First-principles data

PBEsol+DMFT gives Ti4Fe2IrRh (P4/nmm) (2 + 2 superlattice) a largest lasting moment of a d shell in the paramagnet of 0.840 μB, a largest instantaneous moment of a d shell of 1.853 μB and a mass enhancement of the quasiparticles of 1.696.
PBEsol+DMFT predicts that a two-dimensional (2D) nanosheet of VSe2H (double layer, interlayer rotation 180°, Se at the H top site) has a largest lasting moment of a d shell in the paramagnet of 0.000 μB and a largest instantaneous moment of a d shell of 1.755 μB.
PBEsol+DMFT gives C49-TiSi2 a largest lasting moment of a d shell in the paramagnet of 0.074 μB, a largest instantaneous moment of a d shell of 1.633 μB and a mass enhancement of the quasiparticles of 1.099.
PBEsol+DMFT gives C15 NbCo2 (Fd-3m) a largest lasting moment of a d shell in the paramagnet of 0.253 μB, a largest instantaneous moment of a d shell of 1.754 μB and a mass enhancement of the quasiparticles of 1.402.
PBEsol+DMFT gives orthorhombic Ti2TaWMo2Co2 (Pmm2) ((1+1) SL) a largest lasting moment of a d shell in the paramagnet of 0.443 μB, a largest instantaneous moment of a d shell of 1.728 μB and a mass enhancement of the quasiparticles of 1.361.
PBEsol+DMFT predicts that tetragonal Nb2CoIrNi8 (P-4m2) ((1+1) SL) has a largest lasting moment of a d shell in the paramagnet of 1.406 μB, a largest instantaneous moment of a d shell of 1.777 μB and a mass enhancement of the quasiparticles of 2.835.
PBEsol+DMFT predicts that monoclinic Ta5VPdAu (Pm) ((2+2) SL) has a largest lasting moment of a d shell in the paramagnet of 1.001 μB, a largest instantaneous moment of a d shell of 2.086 μB and a mass enhancement of the quasiparticles of 1.354.
PBEsol+DMFT predicts that orthorhombic Ni3Cu (Imm2) has a largest lasting moment of a d shell in the paramagnet of 0.313 μB, a largest instantaneous moment of a d shell of 1.024 μB and a mass enhancement of the quasiparticles of 2.264.
PBEsol+DMFT gives tetragonal ordered Ta2Mo0.5W0.5Fe (P4/mmm) ((1+1) SL) a largest lasting moment of a d shell in the paramagnet of 0.486 μB, a largest instantaneous moment of a d shell of 1.785 μB and a mass enhancement of the quasiparticles of 1.379.
PBEsol+DMFT predicts that hexagonal ordered LiTa0.5Nb0.5O2 (P-6m2) ((1+1) SL) has a largest lasting moment of a d shell in the paramagnet of 0.000 μB and a largest instantaneous moment of a d shell of 1.511 μB.
PBEsol+DMFT gives cubic NbIrNi4 (F-43m) a largest lasting moment of a d shell in the paramagnet of 0.157 μB, a largest instantaneous moment of a d shell of 1.735 μB and a mass enhancement of the quasiparticles of 1.526.
PBEsol+DMFT predicts that tetragonal FeMoCoPt (P4/mmm) ((2+2) SL) has a largest lasting moment of a d shell in the paramagnet of 2.283 μB and a largest instantaneous moment of a d shell of 2.633 μB.
PBEsol+DMFT predicts that TaMo2 (Fd-3m) has a largest lasting moment of a d shell in the paramagnet of 0.074 μB, a largest instantaneous moment of a d shell of 1.747 μB and a mass enhancement of the quasiparticles of 1.066.
PBEsol+DMFT gives tetragonal MgMnSe2 (P4/nmm) ((2+2) SL) (remark: not the ground state) a largest lasting moment of a d shell in the paramagnet of 4.816 μB and a largest instantaneous moment of a d shell of 4.835 μB.
PBEsol+DMFT predicts that O1-NiO2 has a largest lasting moment of a d shell in the paramagnet of 0.000 μB and a largest instantaneous moment of a d shell of 1.195 μB.
PBEsol+DMFT gives tetragonal Mn2B (I4/mcm) a largest lasting moment of a d shell in the paramagnet of 0.363 μB, a largest instantaneous moment of a d shell of 1.973 μB and a mass enhancement of the quasiparticles of 1.465.
PBEsol+DMFT gives Na2NiCuAs2 (P-6m2) a largest lasting moment of a d shell in the paramagnet of 0.122 μB, a largest instantaneous moment of a d shell of 1.062 μB and a mass enhancement of the quasiparticles of 1.225.
PBEsol+DMFT gives orthorhombic MnCoGe a largest lasting moment of a d shell in the paramagnet of 3.255 μB and a largest instantaneous moment of a d shell of 3.466 μB.
PBEsol+DMFT predicts that orthorhombic NbIrCo2 (Ama2) has a largest lasting moment of a d shell in the paramagnet of 0.351 μB, a largest instantaneous moment of a d shell of 1.726 μB and a mass enhancement of the quasiparticles of 1.532.
PBEsol+DMFT gives orthorhombic MnNiSeS (Pmm2) ((1+1) SL) a largest lasting moment of a d shell in the paramagnet of 1.394 μB, a largest instantaneous moment of a d shell of 2.482 μB and a mass enhancement of the quasiparticles of 2.148.
PBEsol+DMFT gives trigonal Nb2C (P-3m1) a largest lasting moment of a d shell in the paramagnet of 0.066 μB, a largest instantaneous moment of a d shell of 1.683 μB and a mass enhancement of the quasiparticles of 1.077.
PBEsol+DMFT predicts that NbSeS (R3m) (1 + 1 superlattice) has a largest lasting moment of a d shell in the paramagnet of 0.183 μB, a largest instantaneous moment of a d shell of 1.692 μB and a mass enhancement of the quasiparticles of 1.127.
PBEsol+DMFT predicts that tetragonal TaCo3 (I4/mmm) has a largest lasting moment of a d shell in the paramagnet of 0.306 μB, a largest instantaneous moment of a d shell of 1.460 μB and a mass enhancement of the quasiparticles of 1.525.
PBEsol+DMFT predicts that CrMoP2 (P-3m1) (1 + 1 superlattice) has a largest lasting moment of a d shell in the paramagnet of 0.398 μB, a largest instantaneous moment of a d shell of 1.968 μB and a mass enhancement of the quasiparticles of 1.317.